1. SiCl3(ads) → SiCl2(ads) + Cl(ads) on the Ir(111) surface: rev-vdW-DF2 (remark: this method missed its lab check) forward activation barrier from the adsorbed reactant 0.35 eV
2. amorphous In-Zn oxide (In:Zn = 2:1), In atom (with a share of the trapped electrons; neighbours O at 2.14, 2.26, 2.27 and 2.40 Å; nearest metal In at 2.94 Å; 3.17 Å from the defect) at interstitial H (charge -1; as a hydroxyl; nearest metals In at 2.6 Å, Zn at 2.7 Å, In at 2.7 Å, In at 2.7 Å and Zn at 2.8 Å): HSE06 on r2SCAN geometries (remark: such values missed their lab check, which had only other elements; a learned potential made the glass; it may ionize in a larger cell; metals trap two of the electrons, and in HSE06 such forms are almost never as stable as charge +1) C_Q (e²qQ/h) of ¹¹⁵In -336 MHz, ηQ 0.19
3. P42/nmc tetragonal modification of Hf0.5Zr0.5O2, clamped to the polar phase's (011) plane at -1% biaxial strain, in its own lowest orientation, one quasi-random Hf16Zr16O64 cell: r2SCAN+rVV10 mean atomic charge of Hf from Bader analysis 2.74 e, mean atomic charge of Zr from Bader analysis 2.70 e, mean atomic charge of O from Bader analysis -1.36 e
4. amorphous oxide of In and Ga in the atomic ratio 1:1, In atom (bonded to 6 O; 3.52 Å from the defect) at an O vacancy holding two H (charge +2; as one H on metal and a hydroxyl; the missing O was bonded to 1 In and 2 Ga; nearest metals Ga at 1.6 Å, In at 2.1 Å, Ga at 2.7 Å, Ga at 3.0 Å and In at 3.2 Å): HSE06 on r2SCAN geometries (remark: such values missed their lab check, which had only other elements; a learned potential made the glass) C_Q (e²qQ/h) of ¹¹⁵In -271 MHz
5. adsorbed CN on the Si-terminated (112) surface of tetragonal WSi2, 1.24 nm² cell: optB88-vdW//rev-vdW-DF2 (remark: not checked against measurements; the surface itself rearranges) mean energy of formation per adspecies at a surface density of 4.8 nm⁻², relative to CH4(g), NH3(g) and H2(g) 2.31 eV, mean energy of formation per adspecies at a surface density of 9.6 nm⁻², relative to CH4(g), NH3(g) and H2(g) 2.52 eV
6. bare Ru(0001) surface, RuO4 adsorbed on a full inhibitor layer of ethanethiol (bound by EtSH → C2H5S* + ½ H2; 6.3 per nm²), 1.57 nm² cell: r2SCAN+rVV10 (remark: it binds more strongly between the inhibitors; the adsorbed precursor is ionized, so this holds only at about one per cell) smallest separation between an O atom of the molecule and an H atom of an inhibitor 2.24 Å, Ru height of the precursor above the pristine layer's top heavy atom 2.2 Å, net molecular charge in the adsorbed state (Bader partitioning) -0.78 e
7. free pair of neutral barium and mercury atoms, lowest electronic state found, spin-unrestricted: scalar-relativistic r2SCAN net number of unpaired electrons at 1.5 Å 2, net number of unpaired electrons at 1.6 Å 2, net number of unpaired electrons at 1.8 Å 2, net number of unpaired electrons at 2 Å 2, net number of unpaired electrons at 2.2 Å 2, net number of unpaired electrons at 2.4 Å 2
8. RuSi [Pm-3m], isolated 0.62 nm thick (110) slab, 3 atomic layers: RPBE on rescaled r2SCAN geometries N(EF) 0.513 states/(eV atom)
9. a free-standing (-101) film of 8 cation layers cut from monoclinic (P21/c) ZrO2, at -3% biaxial strain, bare: r2SCAN+rVV10 (remark: not checked against measurements) layer-averaged cation Bader charge (cation layer 1 from the surface, mean of top and bottom) 2.61 e, layer-averaged cation Bader charge (cation layer 2 from the surface, mean of top and bottom) 2.67 e, layer-averaged cation Bader charge (cation layer 3 from the surface, mean of top and bottom) 2.67 e, layer-averaged cation Bader charge (cation layer 4 from the surface, mean of top and bottom) 2.67 e
10. amorphous indium gallium zinc oxide with an atomic ratio of In:Ga:Zn = 2:1:2, O atom (neighbours Zn at 1.96 Å (which has 4 O), Zn at 2.06 Å (5 O), In at 2.11 Å (4 O), In at 2.17 Å (6 O)), defect-free, quenched sample 1, 1 eV broadening, energy scale calibrated to ZnO's measured peak: r2SCAN with half a core hole (remark: not checked against measurements; a learned potential made the glass) absolute height of the 1st of 3 peaks in the oxygen K-edge absorption spectrum 1.32 Mb, absolute height of the 2nd of 3 peaks in the oxygen K-edge absorption spectrum 1.15 Mb, O K-edge absorption cross section at the 3rd of 3 peaks 0.77 Mb
11. tetragonal (P42/nmc) ZrO2 with Y on 3.12% of the cation sites, Sc on 3.12% of the cation sites and compensating vacancies on 1.56% of the O sites, stress-free, one quasi-random Zr30YScO63 cell: r2SCAN meta-GGA (remark: the same calculation in r2SCAN+rVV10 missed its lab check) relative energy with respect to the ferroelectric Pca2_1 phase 7.2 meV per formula unit
12. the aqueous equilibrium [Co(H2O)6]³⁺ + NH3 ⇌ [Co(NH3)(H2O)5]³⁺ + H2O: ωB97M-V/SMD//B3LYP-D4 with 12 explicit outer waters (remark: this method missed its lab check; the method's mean absolute error on like measurements is 1.8 log units) common logarithm of the equilibrium binding constant at 25 °C 8.7, standard reaction free energy ΔG° at 25 °C -49.7 kJ mol⁻¹